Calculated properties

scalar-relativistic ωB97M-V run on isolated Br⁰–Pb⁰ atom pair, pair energy minus the sum of the isolated-atom energies, lowest state found (remark: not checked against measurements; lacks spin-orbit coupling, which matters here) finished: pair potential V(r) at r = 1.8 Å = 6.827 eV, pair potential V(r) at r = 2 Å = 0.725 eV, pair potential V(r) at r = 2.2 Å = -2.022 eV, pair potential V(r) at r = 2.4 Å = -3.096 eV
scalar-relativistic r²SCAN run on isolated Ba⁰–Ir⁰ atom pair, pair energy minus the sum of the isolated-atom energies, lowest state found (remark: not checked against measurements; lacks spin-orbit coupling, which matters here) finished: pair potential V(r) at r = 1.2 Å = 126.8 eV, pair potential V(r) at r = 1.3 Å = 77.99 eV, pair potential V(r) at r = 1.4 Å = 47.12 eV, pair potential V(r) at r = 1.5 Å = 27.41 eV, pair potential V(r) at r = 1.6 Å = 14.80 eV, pair potential V(r) at r = 1.8 Å = 1.831 eV
scalar-relativistic r²SCAN run on isolated W⁰–Re⁰ atom pair, pair energy minus the sum of the isolated-atom energies, lowest state found (remark: not checked against measurements; lacks spin-orbit coupling, which matters here) finished: pair potential V(r) at r = 1.1 Å = 159.7 eV, pair potential V(r) at r = 1.2 Å = 94.26 eV, pair potential V(r) at r = 1.3 Å = 54.28 eV, pair potential V(r) at r = 1.4 Å = 29.80 eV, pair potential V(r) at r = 1.5 Å = 14.93 eV, pair potential V(r) at r = 1.6 Å = 6.085 eV
scalar-relativistic Hartree-Fock run on isolated Xe⁰–Re⁰ atom pair, pair energy minus the sum of the isolated-atom energies, lowest state found (remark: not checked against measurements) finished: pair potential V(r) at r = 0.4 Å = 8630.5 eV, pair potential V(r) at r = 0.45 Å = 5988.0 eV, pair potential V(r) at r = 0.5 Å = 4303.0 eV, pair potential V(r) at r = 0.6 Å = 2389.4 eV, pair potential V(r) at r = 0.7 Å = 1384.6 eV, pair potential V(r) at r = 0.8 Å = 829.7 eV
scalar-relativistic r²SCAN run on isolated S⁰–Ni⁰ atom pair, pair energy minus the sum of the isolated-atom energies, lowest state found (remark: not checked against measurements) finished: pair potential V(r) at r = 1.1 Å = 31.93 eV, pair potential V(r) at r = 1.2 Å = 18.48 eV, pair potential V(r) at r = 1.3 Å = 9.777 eV, pair potential V(r) at r = 1.4 Å = 4.107 eV, pair potential V(r) at r = 1.5 Å = 0.477 eV, pair potential V(r) at r = 1.6 Å = -1.761 eV
scalar-relativistic r²SCAN run on an isolated pair of neutral Pd atoms, lowest electronic state found, relative to the separate atoms (remark: not checked against measurements) finished: pair potential V(r) at r = 1.4 Å = 34.70 eV, pair potential V(r) at r = 1.5 Å = 21.24 eV, pair potential V(r) at r = 1.6 Å = 12.65 eV, pair potential V(r) at r = 1.8 Å = 3.687 eV, pair potential V(r) at r = 2 Å = 0.184 eV, pair potential V(r) at r = 2.2 Å = -1.096 eV
scalar-relativistic r²SCAN run on isolated P⁰–Ru⁰ atom pair, pair energy minus the sum of the isolated-atom energies, lowest state found (remark: not checked against measurements) finished: pair potential V(r) at r = 1.8 Å = -2.319 eV, pair potential V(r) at r = 2 Å = -3.296 eV
scalar-relativistic PBE0 run on isolated Nb⁰–Rh⁰ atom pair, pair energy minus the sum of the isolated-atom energies, lowest state found (remark: not checked against measurements) finished: pair potential V(r) at r = 1.3 Å = 36.89 eV, pair potential V(r) at r = 1.4 Å = 20.03 eV, pair potential V(r) at r = 1.5 Å = 9.570 eV, pair potential V(r) at r = 1.6 Å = 3.287 eV, pair potential V(r) at r = 1.8 Å = -2.376 eV, pair potential V(r) at r = 2 Å = -3.737 eV
scalar-relativistic CCSD(T) run on isolated H⁰–Os⁰ atom pair, pair energy minus the sum of the isolated-atom energies, lowest state found (remark: not checked against measurements; lacks spin-orbit coupling, which matters here) finished: pair potential V(r) at r = 1 Å = 6.080 eV, pair potential V(r) at r = 1.1 Å = 2.156 eV, pair potential V(r) at r = 1.2 Å = -0.221 eV, pair potential V(r) at r = 1.3 Å = -1.603 eV
scalar-relativistic Hartree-Fock run on isolated Mg⁰–Y⁰ atom pair, pair energy minus the sum of the isolated-atom energies, lowest state found (remark: not checked against measurements) finished: pair potential V(r) at r = 1.1 Å = 71.43 eV, pair potential V(r) at r = 1.2 Å = 50.44 eV, pair potential V(r) at r = 1.3 Å = 35.50 eV, pair potential V(r) at r = 1.4 Å = 25.25 eV, pair potential V(r) at r = 1.5 Å = 18.28 eV, pair potential V(r) at r = 1.6 Å = 13.36 eV
scalar-relativistic ωB97M-V run on isolated B⁰–Ni⁰ atom pair, pair energy minus the sum of the isolated-atom energies, lowest state found (remark: not checked against measurements) finished: pair potential V(r) at r = 0.1 Å = 9940.2 eV, pair potential V(r) at r = 0.125 Å = 6924.7 eV, pair potential V(r) at r = 0.15 Å = 5040.2 eV, pair potential V(r) at r = 0.2 Å = 2877.3 eV, pair potential V(r) at r = 0.25 Å = 1763.9 eV, pair potential V(r) at r = 0.3 Å = 1149.6 eV
scalar-relativistic LDA run on isolated Si⁰–Zr⁰ atom pair, pair energy minus the sum of the isolated-atom energies, lowest state found (remark: not checked against measurements) finished: pair potential V(r) at r = 1.8 Å = -0.877 eV, pair potential V(r) at r = 2 Å = -3.253 eV, pair potential V(r) at r = 2.2 Å = -3.972 eV
scalar-relativistic LDA run on an isolated pair of neutral Co and La atoms, lowest electronic state found, relative to the separate atoms (remark: not checked against measurements) finished: pair potential V(r) at r = 0.7 Å = 669.9 eV, pair potential V(r) at r = 0.8 Å = 389.6 eV, pair potential V(r) at r = 0.9 Å = 223.7 eV, pair potential V(r) at r = 1 Å = 127.9 eV, pair potential V(r) at r = 1.1 Å = 72.84 eV, pair potential V(r) at r = 1.2 Å = 40.53 eV
scalar-relativistic PBE0 run on isolated Na⁰–Lu⁰ atom pair, pair energy minus the sum of the isolated-atom energies, lowest state found (remark: not checked against measurements) finished: pair potential V(r) at r = 0.25 Å = 7469.9 eV, pair potential V(r) at r = 0.3 Å = 4794.9 eV, pair potential V(r) at r = 0.35 Å = 3170.3 eV, pair potential V(r) at r = 0.4 Å = 2182.3 eV, pair potential V(r) at r = 0.45 Å = 1553.8 eV, pair potential V(r) at r = 0.5 Å = 1130.5 eV
scalar-relativistic ωB97M-V run on an isolated pair of neutral Be and Ar atoms, lowest electronic state found, relative to the separate atoms (remark: not checked against measurements) finished: pair potential V(r) at r = 0.3 Å = 809.3 eV, pair potential V(r) at r = 0.35 Å = 568.3 eV, pair potential V(r) at r = 0.4 Å = 409.5 eV, pair potential V(r) at r = 0.45 Å = 303.3 eV, pair potential V(r) at r = 0.5 Å = 231.2 eV, pair potential V(r) at r = 0.6 Å = 145.8 eV
scalar-relativistic ωB97M-V run on isolated Ca⁰–Ta⁰ atom pair, pair energy minus the sum of the isolated-atom energies, lowest state found (remark: not checked against measurements; lacks spin-orbit coupling, which matters here) finished: pair potential V(r) at r = 1 Å = 142.8 eV, pair potential V(r) at r = 1.1 Å = 92.34 eV, pair potential V(r) at r = 1.2 Å = 60.77 eV, pair potential V(r) at r = 1.3 Å = 40.28 eV, pair potential V(r) at r = 1.4 Å = 26.62 eV, pair potential V(r) at r = 1.5 Å = 17.59 eV
scalar-relativistic Hartree-Fock run on isolated Cu⁰–W⁰ atom pair, pair energy minus the sum of the isolated-atom energies, lowest state found (remark: not checked against measurements; lacks spin-orbit coupling, which matters here) finished: pair potential V(r) at r = 1.6 Å = 11.87 eV, pair potential V(r) at r = 1.8 Å = 5.567 eV, pair potential V(r) at r = 2 Å = 2.476 eV, pair potential V(r) at r = 2.2 Å = 0.982 eV
scalar-relativistic ωB97M-V run on isolated I⁰–Tl⁰ atom pair, pair energy minus the sum of the isolated-atom energies, lowest state found (remark: not checked against measurements) finished: pair potential V(r) at r = 0.4 Å = 9118.4 eV, pair potential V(r) at r = 0.45 Å = 6405.4 eV, pair potential V(r) at r = 0.5 Å = 4659.8 eV, pair potential V(r) at r = 0.6 Å = 2625.1 eV, pair potential V(r) at r = 0.7 Å = 1530.2 eV, pair potential V(r) at r = 0.8 Å = 932.8 eV
scalar-relativistic PBE0 run on an isolated pair of neutral Cr and Mo atoms, lowest electronic state found, relative to the separate atoms (remark: not checked against measurements) finished: pair potential V(r) at r = 0.6 Å = 939.1 eV, pair potential V(r) at r = 0.7 Å = 524.6 eV, pair potential V(r) at r = 0.8 Å = 289.8 eV, pair potential V(r) at r = 0.9 Å = 163.8 eV, pair potential V(r) at r = 1 Å = 94.17 eV, pair potential V(r) at r = 1.1 Å = 53.95 eV
scalar-relativistic MP2 run on an isolated pair of neutral Al and S atoms, lowest electronic state found, relative to the separate atoms (remark: not checked against measurements) finished: pair potential V(r) at r = 1.5 Å = 2.710 eV, pair potential V(r) at r = 1.6 Å = -0.438 eV, pair potential V(r) at r = 1.8 Å = -3.529 eV
scalar-relativistic Hartree-Fock run on isolated K⁰–Ir⁰ atom pair, pair energy minus the sum of the isolated-atom energies, lowest state found (remark: not checked against measurements) finished: pair potential V(r) at r = 0.7 Å = 649.0 eV, pair potential V(r) at r = 0.8 Å = 386.2 eV, pair potential V(r) at r = 0.9 Å = 234.2 eV
scalar-relativistic PBE0 run on isolated B⁰–Mn⁰ atom pair, pair energy minus the sum of the isolated-atom energies, lowest state found (remark: not checked against measurements) finished: pair potential V(r) at r = 0.35 Å = 749.8 eV, pair potential V(r) at r = 0.4 Å = 536.2 eV, pair potential V(r) at r = 0.45 Å = 395.1 eV, pair potential V(r) at r = 0.5 Å = 295.2 eV, pair potential V(r) at r = 0.6 Å = 164.2 eV, pair potential V(r) at r = 0.7 Å = 90.95 eV
scalar-relativistic Hartree-Fock run on isolated B⁰–Ir⁰ atom pair, pair energy minus the sum of the isolated-atom energies, lowest state found (remark: not checked against measurements; lacks spin-orbit coupling, which matters here) finished: pair potential V(r) at r = 0.7 Å = 195.9 eV, pair potential V(r) at r = 0.8 Å = 115.2 eV, pair potential V(r) at r = 0.9 Å = 67.70 eV, pair potential V(r) at r = 1 Å = 38.85 eV, pair potential V(r) at r = 1.1 Å = 21.68 eV, pair potential V(r) at r = 1.2 Å = 11.48 eV
scalar-relativistic LDA run on isolated Y⁰–Hf⁰ atom pair, pair energy minus the sum of the isolated-atom energies, lowest state found (remark: not checked against measurements) finished: pair potential V(r) at r = 0.35 Å = 9471.2 eV, pair potential V(r) at r = 0.4 Å = 6485.3 eV, pair potential V(r) at r = 0.45 Å = 4568.3 eV, pair potential V(r) at r = 0.5 Å = 3249.7 eV, pair potential V(r) at r = 0.6 Å = 1692.5 eV, pair potential V(r) at r = 0.7 Å = 954.1 eV